formula & space group & case & functional & remark & result \\
\hline
Cs3SO4F & P-43m & - & DFT (r2SCAN) & doubtful & orientationally averaged effective hole mass (harmonic average) 2.922 m0 \\
rhombohedral Hg$_7$Se$_5$Te$_2$ & R3m & biaxial ε$_∥$ = -1.5%, (0001) plane & PET-OMAD-S+D3(BJ) (machine-learned potential) & - & energy difference ΔE with respect to the unstrained lattice 3.086 meV per atom; half-trace of the in-plane stress tensor (compression negative) -1.115 GPa \\
tetragonal Ga$_5$AsSb$_4$ & I-4 & - & DFT (r2SCAN) & - & C$_{13}$ 39.59 GPa; C$_{33}$ 91.59 GPa; C$_{44}$ 45.94 GPa; isotropic Poisson ratio (VRH) 0.236; Vickers hardness H$_V$ from an empirical formula 5.546 GPa; aggregate compressional wave velocity V$_P$ 4.398 km s⁻¹ \\
Mg2SnSiN4 & I-42m & - & hybrid DFT (HSE06) & - & calculated smallest direct gap 3.271 eV; median optical excitation energy 9.002 eV \\
alpha-Mg$_2$C$_3$ & - & under an applied pressure of 3 GPa & DFT-PBEsol & - & median optical excitation energy 4.661 eV \\
orthorhombic NbW$_5$Ta$_6$ & Immm & - & DFT (r2SCAN) & - & cell volume per atom 17.0 Å^3/atom \\
trigonal Hg$_3$Mg$_3$Se$_2$Te$_4$ & P3m1 & - & DFT (r2SCAN) & - & orientationally averaged effective hole mass (harmonic average) 0.139 m0; shear modulus (VRH average) 14.30 GPa; Young's modulus E in the Hill approximation 38.47 GPa; C$_{11}$ 62.78 GPa; C$_{12}$ 34.83 GPa \\
monoclinic Hg$_4$Cd$_2$S$_3$Se$_3$ & Cm & - & WC & - & cell volume per atom 27.2 Å^3/atom \\
trigonal Cu$_3$ScP$_2$ & P-3m1 & same cell size and shape as YCu$_3$P$_2$ & PET-OMat-S (machine-learned potential) & - & C$_{11}$ 161.4 GPa; C$_{12}$ 90.53 GPa; C$_{13}$ 46.88 GPa; C$_{33}$ 87.64 GPa; C$_{44}$ 15.94 GPa \\
trigonal AlInB$_2$P$_4$ & P3m1 & - & DFT (r2SCAN) & - & lattice constant a 3.578 Å; lattice parameter c 12.27 Å; volumetric mass density 3.507 g/cm³; average distance from each atom to its closest neighbor 2.127 Å; shortest B nearest-neighbour distance 1.956 Å; distance from B to its farthest first-shell neighbor 2.161 Å \\
moganite (SiO$_2$) & C2/c & -3% [100] uniaxial strain & non-SCC DFTB (tight binding) & - & energy difference ΔE with respect to the unstrained lattice 1.893 meV per atom; σ (uniaxial, tension positive) -1.596 GPa \\
trigonal CrCoRbF$_6$ & P312 & - & hybrid DFT (HSE06) & - & net magnetic moment μ 0.67 Bohr magnetons per atom \\